Ca2Mg3Au2Ga (No. 8), neutral gold vacancy (next to 3 Ca, 1 Ga and 5 Mg), 48-atom simulation cell, with respect to the elemental phases; PBEsol; defect formation energy: 2.10 eV
Ga3AlP2Sb2 (P3m1); PBEsol; electronic DOS in a window of about ±0.4 eV centered on the Fermi energy: 0.081 states/eV per atom
Mg2C3 (010) (No. 12), 11.6 Å thick film; HSE06; theoretical VBM–CBM gap: 2.47 eV
Ag2PbBr4 (010) (No. 12), 11.2 Å thick film; r²SCAN; theoretical VBM–CBM gap: 2.33 eV
Y2PtAl6Ge4 (R-3m), neutral Ge-on-Al antisite (next to 3 Ge and 1 Pt), 52-atom cell, from the pure elements; HSE06 (remark: doubtful: it includes the strain energy of another functional's geometry); defect formation energy: 1.41 eV
NiAu2 (001) (No. 12), 13.4 Å thick film; PBEsol; WF: 5.01 eV
Cd2ZnSeTe2 (I-4m2); HSEsol; theoretical direct gap E_g,dir: 1.367 eV
BaCaRu2O6 (No. 31); r²SCAN (remark: doubtful: it includes the strain energy of another functional's geometry); heat of formation: -1.97 eV atom⁻¹
Rb2Cu2TiS4 (No. 132), zinc atom occupying a copper lattice site, 1-in-8 replacement; LDA (remark: doubtful: it includes the strain energy of another functional's geometry); energy of substitution: 0.83 eV
AuSnSbTe3 (010) (No. 11), 6.4 Å thick film; HSE06; theoretical VBM–CBM gap: 0.89 eV
Sn2S3Te, bismuth atom occupying a tin lattice site (next to 4 S and 2 Te) in a sheet, 1-in-12 replacement; MACE-MPA-0 (machine-learned potential); energy of substitution: 0.61 eV
Y3CuSiSe7 (P63); r²SCAN; lattice parameter a: 10.31 Å; c-axis lattice parameter: 6.035 Å [experiment: a = 10.269, c = 5.954 Å (hexagonal)]
LaPtAs (No. 187); PBEsol (remark: without LO-TO splitting); highest-frequency Γ mode without LO–TO splitting: 204 cm⁻¹
In2Ga2PAs3 (No. 156), neutral gallium-on-phosphorus antisite defect, 32-atom simulation cell, with respect to the elemental phases; PBEsol+D3(BJ) (remark: doubtful: it includes the strain energy of another functional's geometry); defect formation energy: 1.57 eV
Sr2ZnNAs (100) (No. 11), 6.5 Å thick film; TM; theoretical direct gap E_g,dir: 0.333 eV
BaMg2Bi2 (101) (No. 139), 8.8 Å thick film; mBEEF; VBM depth below vacuum: 4.45 eV